formula & system & theory & remark & result \\
\hline
HCl/α-quartz SiO$_2$(0001) (9.7 F nm⁻²) & molecular adsorbate, areal density 0.70 nm⁻² & r2SCAN+rVV10 & - & closest H···F hydrogen-bonding contact, adsorbate Cl-H as donor 2.06 Å; largest adsorption-induced change in Cl-H bond length 0.004 Å \\
BuOH adsorbed on β-Si3N4(0001) with 6.0 NH2 and 6.0 NH per nm² & molecular adsorbate, areal density 0.67 nm⁻² & r2SCAN+rVV10 & - & closest H···N hydrogen-bonding contact, adsorbate O-H as donor 1.83 Å; largest adsorption-induced change in O-H bond length 0.028 Å; largest Δr(C–C) upon adsorption 0.011 Å \\
aniline adsorbed on Si(100)-(2×1), with one OH and one H on each dimer, and every OH on the same side of the row & molecular adsorbate, areal density 0.85 nm⁻² & r2SCAN+rVV10 & - & shortest hydrogen bond donated by surface O-H groups, H···N distance 1.73 Å; largest adsorption-induced change in C-N bond length 0.020 Å; largest adsorption-induced change in N-H bond length 0.012 Å \\
HF on amorphous Si$_2$N$_2$O with 1.7 NH$_2$/nm², 3.4 OH/nm² and 3.4 NH/nm² & molecular adsorbate, areal density 0.85 nm⁻² & r2SCAN+rVV10 & one small patch, and a learned potential made the glass; the surface is metastable, as it has a lower form & closest H···N hydrogen-bonding contact, adsorbate F-H as donor 1.41 Å; largest adsorption-induced change in F-H bond length 0.129 Å \\